Simulation summary

Calculations on Fe4Pd2Pt3 in Fmm2 with EAM (force field) yield a bulk modulus B of 211 GPa. Calculations on a (001)-oriented monoclinic VNiGe surface in P2_1/m, monoclinic (d_slab = 20.1 Å) with r2SCAN+rVV10 yield a WF of 4.3 eV. Calculations on a (010)-oriented slab of FeCo2B (around 10 Å in thickness) with DFT (LDA) yield a magnetic moment of 1.1 μB per atom. With DFT-PBEsol, we obtain for the Co_Pd defect in monoclinic MnFe3PdNi in Pm, monoclinic (1-in-6 replacement) (remark: doubtful) a ΔE_sub of -0.2 eV. Calculations on tetragonal Co4Ni in I4/m, tetragonal with PBEsol+SOC yield a magnetic moment of 1.4 μB per atom. Calculations on Ge substituting for In (14-fold site) in Y5AgIn4 in P4/mmm (1 in 16) with DFT-PBEsol yield a ΔE_sub of -0.3 eV. With DFT (LDA), we obtain for a nanosheet of monoclinic Hf4ZrS10 in C2/m, monoclinic (1L) an electron affinity χ of 5.5 eV. With DFT (r2SCAN), we obtain for Lu substituting for In in CuInTe2 in I-42d (1 in 8) an avg. dopant–NN distance (4 neighbors) of 2.887 angstrom and a volume change per atom of 0.744 %.